| formula | space group | system | functional | theoretical energy band gap [eV] |
|---|---|---|---|---|
| Sn4GeS4Se6 | Cm | sheet, 2 layers | DFT (LDA) | 0.47 |
| Zn4SSe2Te | R3m | - | vdW-DF3-opt2 | 0.20 |
| NaAlH4 | I41/a | - | evGW0@PBEsol | 7.17 |
| Ti6CO2 | Pnnm | (001) facet, t_film = 8.9 Å | hybrid DFT (HSE06) | 0.00 |